{"formula": "FeSrF4", "sg": "No. 140", "xc": "r2SCAN+U and HSE06", "position of the strongest infrared absorption band [cm⁻¹]": 420, "absolute infrared intensity of the most intense band [km/mol]": 339, "total infrared absorption intensity [km/mol]": 1351, "frequency of the highest polar LO mode [cm⁻¹]": 531}
{"formula": "SnRhMnO6", "sg": "No. 102", "xc": "PBEsol+U", "position of the strongest infrared absorption band [cm⁻¹]": 660, "absolute infrared intensity of the most intense band [km/mol]": 2306, "total infrared absorption intensity [km/mol]": 9764, "frequency of the highest polar LO mode [cm⁻¹]": 729}
{"formula": "Cr2Mn3Si3O12 garnet", "xc": "r2SCAN+U and HSE06", "position of the strongest infrared absorption band [cm⁻¹]": 831, "absolute infrared intensity of the most intense band [km/mol]": 4856, "total infrared absorption intensity [km/mol]": 15936, "frequency of the highest polar LO mode [cm⁻¹]": 1002}
{"formula": "MgCuP2O7", "sg": "No. 2", "xc": "r2SCAN and HSE06", "position of the strongest infrared absorption band [cm⁻¹]": 1144, "absolute infrared intensity of the most intense band [km/mol]": 1612, "total infrared absorption intensity [km/mol]": 8165, "frequency of the highest polar LO mode [cm⁻¹]": 1266}
{"formula": "CuBS2", "sg": "P21", "xc": "r²SCAN", "position of the strongest infrared absorption band [cm⁻¹]": 839, "absolute infrared intensity of the most intense band [km/mol]": 890, "total infrared absorption intensity [km/mol]": 1627, "frequency of the highest polar LO mode [cm⁻¹]": 902}
{"formula": "SnRhNb", "sg": "No. 216", "xc": "r²SCAN", "position of the strongest infrared absorption band [cm⁻¹]": 221, "absolute infrared intensity of the most intense band [km/mol]": 1483, "total infrared absorption intensity [km/mol]": 1602, "frequency of the highest polar LO mode [cm⁻¹]": 263}
{"formula": "Pt2CuCa7O12", "sg": "No. 5", "xc": "r2SCAN and HSE06", "position of the strongest infrared absorption band [cm⁻¹]": 521, "absolute infrared intensity of the most intense band [km/mol]": 1884, "total infrared absorption intensity [km/mol]": 13743, "frequency of the highest polar LO mode [cm⁻¹]": 672}
{"formula": "Ca3La3B5O15", "sg": "No. 186", "xc": "r²SCAN", "position of the strongest infrared absorption band [cm⁻¹]": 1201, "absolute infrared intensity of the most intense band [km/mol]": 3856, "total infrared absorption intensity [km/mol]": 21315, "frequency of the highest polar LO mode [cm⁻¹]": 1375}
{"formula": "Ga2ZnGeN4", "sg": "No. 121", "xc": "r²SCAN", "position of the strongest infrared absorption band [cm⁻¹]": 581, "absolute infrared intensity of the most intense band [km/mol]": 2420, "total infrared absorption intensity [km/mol]": 7047, "frequency of the highest polar LO mode [cm⁻¹]": 785}
{"formula": "Nb2SrO6", "sg": "No. 12", "xc": "r²SCAN", "position of the strongest infrared absorption band [cm⁻¹]": 686, "absolute infrared intensity of the most intense band [km/mol]": 2605, "total infrared absorption intensity [km/mol]": 10207, "frequency of the highest polar LO mode [cm⁻¹]": 893}
{"formula": "wolframite-type MoMgO4", "sg": "No. 13", "xc": "r²SCAN", "position of the strongest infrared absorption band [cm⁻¹]": 582, "absolute infrared intensity of the most intense band [km/mol]": 1600, "total infrared absorption intensity [km/mol]": 6135, "frequency of the highest polar LO mode [cm⁻¹]": 923}
{"formula": "PdSi3P4", "sg": "No. 121", "xc": "r²SCAN", "position of the strongest infrared absorption band [cm⁻¹]": 493, "absolute infrared intensity of the most intense band [km/mol]": 1330, "total infrared absorption intensity [km/mol]": 3156, "frequency of the highest polar LO mode [cm⁻¹]": 519}
{"formula": "Ta6Ba3Si4O26", "sg": "No. 189", "xc": "r²SCAN", "position of the strongest infrared absorption band [cm⁻¹]": 753, "absolute infrared intensity of the most intense band [km/mol]": 12743, "total infrared absorption intensity [km/mol]": 58979, "frequency of the highest polar LO mode [cm⁻¹]": 1233}
{"formula": "VTl3Se4", "sg": "No. 217", "xc": "r2SCAN+rVV10 and r2SCAN", "position of the strongest infrared absorption band [cm⁻¹]": 66, "absolute infrared intensity of the most intense band [km/mol]": 693, "total infrared absorption intensity [km/mol]": 1084, "frequency of the highest polar LO mode [cm⁻¹]": 381}
{"formula": "MgCrTiP3O12", "sg": "No. 161", "xc": "r2SCAN+U and HSE06", "position of the strongest infrared absorption band [cm⁻¹]": 929, "absolute infrared intensity of the most intense band [km/mol]": 3981, "total infrared absorption intensity [km/mol]": 20600, "frequency of the highest polar LO mode [cm⁻¹]": 1286}
{"formula": "beta-PbO", "xc": "r2SCAN+rVV10 and r2SCAN", "position of the strongest infrared absorption band [cm⁻¹]": 74, "absolute infrared intensity of the most intense band [km/mol]": 805, "total infrared absorption intensity [km/mol]": 1801, "frequency of the highest polar LO mode [cm⁻¹]": 534}